Formula & Space group & Case & measured & Theory & Remark & Total magnetic moment per atom [Bohr magnetons per atom] \\
\hline
CoAl & - & (100) film, about 8 Å thick (on the ordered crystal's own axes) & - & WC & - & 0.30 \\
CoPtNi & Imm2 & (100) surface, 4.0 Å film & - & GGA-PBE & - & 1.11 \\
Fe3MnPtNi(110) surface & P4mm, tetragonal & slab thickness = 3.6 Å & - & BLYP & - & 2.27 \\
MnPS3 & C2/m, monoclinic & two-dimensional (2D) nanosheet, 2-layer-thick film & - & optB88-vdW & not the ground state & 1.00 \\
γ-Fe & - & - & Fe (fcc, Fm-3m): saturation moment per atom = 2.5 μB (film, metastable fcc, epitaxial, high-spin, lattice constant 3.65 A) & SCAN & not the ground state & 2.62 \\
MnP & - & film, in (001) orientation,, ca. 9 Å thick, outermost phosphorus exchanged for boron & - & GGA-PBEsol & doubtful: the cells may be in different spin or electronic states, so their differences needn't come from the stated change & 0.48 \\
CoPdNi & P3m1 & - & - & GGA-PBEsol & - & 0.93 \\
VHf2NbO8 & I-4 & - & - & r²SCAN & - & 0.17 \\